Simulation summary

PBEsol on HSE06 geometries run on amorphous Al2O3 on amorphous SiO2, O vacancy with added 2 H (charge +4; 2.4 Å into the amorphous Al2O3 from the interface; nearest its centre are H at 0.7 Å, O at 1.1 Å and Al at 2.0 Å) in a stack (remark: atoms' shifts narrowly missed their lab check; one small model of the interface; includes a wider rearrangement of the stack; an unsure alignment; atoms move off their sites; the passivant doesn't stay bonded at the defect) finished: initial-state Al 2p binding-energy shift caused by the defect (one atom 3.7 Å from the defect's centre) = 2.24 eV, initial-state Si 2p binding-energy shift caused by the defect (one atom 3.8 Å from the defect's centre) = 2.38 eV, initial-state O 1s binding-energy shift caused by the defect (one atom 3.8 Å from the defect's centre) = 1.37 eV, initial-state Si 2p binding-energy shift caused by the defect (one atom 3.9 Å from the defect's centre) = 1.67 eV, initial-state Al 2p binding-energy shift caused by the defect (one atom 4.2 Å from the defect's centre) = 0.72 eV, initial-state O 1s binding-energy shift caused by the defect (one atom 4.5 Å from the defect's centre) = 2.42 eV
PBEsol on HSE06 geometries run on Al2O3/Ge(001) stack, O vacancy (charge +2; 3.5 Å into the amorphous Al2O3 from the interface; nearest its centre are O at 1.9 Å, Al at 1.9 Å and Al at 2.0 Å) in a stack (remark: atoms' shifts narrowly missed their lab check; one small model of the interface; includes a wider rearrangement of the stack) finished: initial-state Al 2p binding-energy shift caused by the defect (one atom 3.6 Å from the defect's centre) = 1.62 eV, initial-state O 1s binding-energy shift caused by the defect (one atom 3.7 Å from the defect's centre, the lower in value of 2 sorts there) = -0.04 eV, initial-state O 1s binding-energy shift caused by the defect (one atom 3.7 Å from the defect's centre, the higher in value of 2 sorts there) = 0.75 eV, initial-state Al 2p binding-energy shift caused by the defect (one atom 3.7 Å from the defect's centre, the lower in value of 2 sorts there) = 0.79 eV, initial-state Al 2p binding-energy shift caused by the defect (one atom 3.7 Å from the defect's centre, the higher in value of 2 sorts there) = 0.86 eV
PBEsol on HSE06 geometries run on Al2O3 film on (0001)-oriented 4H-SiC, interstitial H (charge -1; 2.8 Å into the amorphous Al2O3 from the interface at the Si face (0001) of 4H-SiC; nearest its centre are H at 0.0 Å, Al at 1.8 Å and Al at 1.8 Å) in a stack (remark: atoms' shifts narrowly missed their lab check; one small model of the interface; includes a wider rearrangement of the stack; atoms move off their sites) finished: initial-state Al 2p binding-energy shift caused by the defect (one atom 3.5 Å from the defect's centre) = 0.25 eV, initial-state O 1s binding-energy shift caused by the defect (one atom 3.6 Å from the defect's centre, the lower in value of 2 sorts there) = -0.68 eV, initial-state O 1s binding-energy shift caused by the defect (one atom 3.6 Å from the defect's centre, the higher in value of 2 sorts there) = -0.50 eV